Simulation summary

We ran LAK on r2SCAN geometries on a Ga atom (bonded to 5 O; 3.58 Å from the defect) at interstitial H (charge +1; as a hydroxyl; nearest metals Zn at 2.4 Å, Ga at 2.6 Å, In at 2.7 Å, Ga at 2.9 Å and Ga at 3.3 Å) in a-InGaZnO (In:Ga:Zn = 1:4:1) (remark: such values missed their lab check; a learned potential made the glass; the sign means little, as η is near 1) and found that its C_Q(⁷¹Ga) is -18.7 MHz. We ran HSE06 on r2SCAN geometries on a Ga atom (bonded to 4 O; 3.87 Å from the defect) at interstitial H (charge -1; as H on metal; nearest metals Ga at 1.6 Å, Ga at 1.9 Å, Ga at 2.6 Å, Ga at 2.9 Å and Ga at 3.0 Å) in non-crystalline In-Ga oxide of metal composition In:Ga = 1:5 (remark: such values missed their lab check; a learned potential made the glass; usually not the lowest form at this charge) and found that its C_Q(⁷¹Ga) is -11.3 MHz. When a Ga atom (bonded to 5 O; to 4 O without the defect; 2.42 Å from the defect) at interstitial H (charge +1; as a hydroxyl; nearest metals Ga at 2.4 Å, In at 2.6 Å, Ga at 3.1 Å, Ga at 3.2 Å and In at 3.2 Å) in non-crystalline In-Ga oxide of metal composition In:Ga = 1:2 is calculated with r2SCAN meta-GGA (remark: such values missed their lab check; a learned potential made the glass; includes a lasting rearrangement of the glass), the C_Q(⁷¹Ga) is -11.9 MHz and the ηQ is 0.77. We ran HSE06 on r2SCAN geometries on a Ga atom (bonded to 5 O; 3.98 Å from the defect) at interstitial H (charge -1; as H on metal; nearest metals Ga at 1.7 Å, Zn at 1.8 Å, Ga at 2.7 Å, Ga at 3.1 Å and In at 3.2 Å) in a-InGaZnO (In:Ga:Zn = 2:3:1) (remark: such values missed their lab check; a learned potential made the glass; usually not the lowest form at this charge; the sign means little, as η is near 1) and found that its C_Q(⁷¹Ga) is 7.1 MHz. When a Ga atom (bonded to 4 O; 3.80 Å from the defect) at an O vacancy holding one H (charge -1; as H on metal; the missing O was bonded to 2 Ga and 1 Zn; nearest metals Ga at 1.4 Å, Ga at 1.8 Å, Zn at 2.8 Å, Ga at 3.2 Å and Ga at 3.3 Å) in non-crystalline Ga-Zn oxide of metal composition Ga:Zn = 5:1 is calculated with r2SCAN meta-GGA (remark: such values missed their lab check; a learned potential made the glass; metals trap two of the electrons), the C_Q(⁷¹Ga) is 19.2 MHz and the ηQ is 0.57. When a Ga atom (bonded to 4 O; 3.82 Å from the defect) at interstitial H (charge -1; as a hydroxyl; nearest metals Ga at 2.5 Å, Ga at 2.5 Å, Ga at 2.6 Å, Ga at 3.0 Å and Ga at 3.1 Å) in non-crystalline Ga-Zn oxide of metal composition Ga:Zn = 2:1 is calculated with HSE06 on r2SCAN geometries (remark: such values missed their lab check; a learned potential made the glass; metals trap two of the electrons; includes a lasting rearrangement of the glass), the C_Q(⁷¹Ga) is 20.2 MHz. When a Ga atom (bonded to 5 O; 3.61 Å from the defect) at an O vacancy holding one H (charge -1; as H on metal; the missing O was bonded to 3 Ga; nearest metals Ga at 1.7 Å, Ga at 1.9 Å, Ga at 2.1 Å, Ga at 3.1 Å and Ga at 3.3 Å) in amorphous Ga2O3 is calculated with LAK on r2SCAN geometries (remark: such values missed their lab check; a learned potential made the glass; metals trap two of the electrons; includes a lasting rearrangement of the glass), the C_Q(⁷¹Ga) is -14.4 MHz. We ran HSE06 on r2SCAN geometries on a Ga atom (bonded to 4 O; 2.57 Å from the defect) at interstitial H (charge -1; as a hydroxyl; nearest metals Ga at 2.4 Å, Ga at 2.6 Å, Zn at 2.7 Å, Ga at 2.8 Å and Ga at 2.8 Å) in amorphous Ga-Zn oxide (Ga:Zn = 1:1) (remark: such values missed their lab check; a learned potential made the glass; metals trap two of the electrons) and found that its C_Q(⁷¹Ga) is 21.8 MHz.